Calculated properties

the RbTlAu2I4 (010) surface (I222) (d_slab = 8.5 Å) was studied in r²SCAN, where its conduction band minimum below the vacuum level equals 3.01 eV. InMn2GaO6 (R3) was studied in HISS, where its computed HOMO-LUMO gap equals 1.948 eV and its largest single-site spin moment (m_max) equals 4.308 μ_B. Within MS-B86bl, Ag replacing Pt in LaPtCu4 (P-6m2) (1 in every 6 substituted) (remark: doubtful: it includes the strain energy of another functional's geometry) is found to have an energy of substitution of 1.49 eV. Rh6NiPt (Cmmm) was studied in r2SCAN+rVV10, where its mean atomic volume equals 13.5 Å³ per atom. Within rev-vdW-DF2, the Ca3Ag2Zn (100) surface (Cmmm) (d_slab = 5.1 Å) is found to have a WF of 2.86 eV. Within PBEsol+DMFT, a neutral Cr vacancy in NaLi2CrO4 (I-42m) (periodic cell with 32 atoms) is found to have a largest long-lived d-shell local moment in the paramagnetic state of 1.587 μ_B and a largest instantaneous d-shell magnetic moment of 2.131 μ_B. Within PET-OMat-S (machine-learned potential), the TaW2MoN4 (11-20) surface (P-6m2) (d_slab = 7.1 Å) is found to have a surface energy σ of 2.15 J/m². the BaTlAs (11-20) surface (P3m1) (d_slab = 11.5 Å) was studied in r²SCAN, where its mean distance to the closest neighbouring atom equals 2.989 angstrom, its film thickness t from the outermost nuclear positions equals 9.712 angstrom and its shortest interatomic distance equals 2.801 angstrom. Within HSE06, the Zr5Zn (110) surface (P4/mmm) (d_slab = 4.5 Å) is found to have a WF of 4.01 eV. Within r2SCAN-L, a neutral C vacancy in Si5C (P-3m1) (36-site supercell, μ_Si at the Si-rich limit) (remark: doubtful: it includes the strain energy of another functional's geometry) is found to have a ΔE_f of 1.59 eV. Hf replacing Al in NiAs-type aluminium arsenide (1 in every 18 substituted) was studied in OFR2 (remark: doubtful: it includes the strain energy of another functional's geometry), where its energy of substitution equals -1.37 eV. the VRu2Ga (110) surface (Fm-3m) (d_slab = 4.2 Å) was studied in HSE06 (remark: doubtful: it includes the strain energy of another functional's geometry), where its surface energy σ equals 2.67 J/m². Within WC, Pt substituting for W in hexagonal WO3 (P6/mmm) (16.7% Pt) is found to have a total spin moment m_s of the cell of 1.995 μ_B and a largest single-site spin moment (m_max) of 0.544 μ_B. Within HSE06, a neutral Mg-on-Mn antisite (site 1 of 2) in MgMn2P2O8F2 (P1) (periodic cell with 30 atoms) is found to have a computed width of the largest electronic gap close to E_F of 2.522 eV, a computed HOMO-LUMO gap of 2.522 eV, a total spin moment m_s of the cell of 11 μ_B and a largest single-site spin moment (m_max) of 3.462 μ_B. Within DD-PBE0, a neutral P-on-Al antisite (site 5 of 6) in GaAl6PAs6 (R3m) (periodic cell with 42 atoms) is found to have a computed width of the largest electronic gap close to E_F of 0.661 eV and a computed HOMO-LUMO gap of 0.649 eV. Au replacing Cu in Co9AgCu2 (C2/m) (1 in every 8 substituted) was studied in OFR2 (remark: doubtful: it includes the strain energy of another functional's geometry), where its energy of substitution equals 0.10 eV. Sn replacing Sb in Zr5Al2Sb (Fmmm) (1 in every 4 substituted) was studied in MACE-MPA-0 (machine-learned potential), where its energy of substitution equals 0.56 eV. Within r2SCAN+D3(BJ), a sheet of Sn2PtS4Se2 (Cm) (2 layers) (remark: doubtful) is found to have a conduction band minimum below the vacuum level of 5.07 eV. A neutral Rh vacancy in MgZr2Rh (P4mm) (relative to the pure elements, supercell of 32 atoms) was studied in PET-OMAD-S (machine-learned potential), where its ΔE_f equals 1.94 eV. P replacing O (3-fold site) in Sr2InSbO6 (C2/m) (1 in every 18 substituted) was studied in r²SCAN, where its energy of substitution equals 6.61 eV. Within HSE06, the PdGaO2 (11-20) surface (R-3m) (d_slab = 8.8 Å) is found to have a WF of 4.65 eV. Within LDA, the AuCuIn (110) surface (I4mm) (d_slab = 9.6 Å) (remark: doubtful) is found to have a density of states N(E) averaged over approximately E_F ± 0.2 eV of 0.319 states/eV per atom. Within r²SCAN, Be2Cu4Sn2PS7 (Cm) (distant pair) is found to have a pair binding energy (negative = bound) of -0.006 eV. Within PET-OMat-S (machine-learned potential), a neutral Al vacancy in BaMnAl3 (Pm-3m) (40-atom cell, from the pure elements) is found to have a ΔE_f of 2.56 eV.